Computed values

According to BEEF-vdW, a neutral Cu-on-Ga antisite (site 3 of 3) in Sr2IrCu3Ga4 (space group P-4m2) (30-atom cell, from the pure elements) (remark: doubtful: it includes the strain energy of another functional's geometry) has a formation energy of 1.00 eV.

According to DFT-r2SCAN, orthorhombic NbZrSb (space group Fmmm) has a volume of 21.2 Å³/atom.

According to DFT-HSE06, the point defect Ni<sub>Pt</sub> (site 3 of 3) in orthorhombic Ga<sub>3</sub>Pt<sub>4</sub>CaSr<sub>2</sub> (space group C222) (1 out of 12) has a substitution energy of 1.96 eV.

At the DFT-r2SCAN level, monoclinic GeSi<sub>3</sub>C<sub>3</sub>Sn (space group Pm) shows a lattice constant a of 5.661 Å, a lattice constant b of 3.353 Å and a lattice constant c of 5.882 Å.

According to BLYP, As substituting for Sn in Ca2Pd4SnSi3 (space group P-4m2) (1 in 4) has a density of states within about 0.4 eV of the Fermi level of 0.477 states/eV per atom.

At the DFT-PBEsol level, monoclinic CoSr<sub>2</sub>B<sub>2</sub>O<sub>6</sub> (space group C2/m) (remark: not the ground state) shows a largest spin moment on one atom of 2.539 μB.

At the r2SCAN+rVV10 level, a rhombohedral Ni<sub>2</sub>CoFe<sub>2</sub>(10-11) slab (space group R-3m) (slab thickness = 4.3 Å) (remark: doubtful: it includes the strain energy of another functional's geometry) shows a surface energy of 2.71 J/m2.

According to DFT-PBEsol, the point defect Zn<sub>Ga</sub> (site 2 of 2) in monoclinic GaPd<sub>2</sub>Sr (space group C2/m) (1 out of 9) has a density of states within about 0.4 eV of the Fermi level of 0.385 states/eV per atom.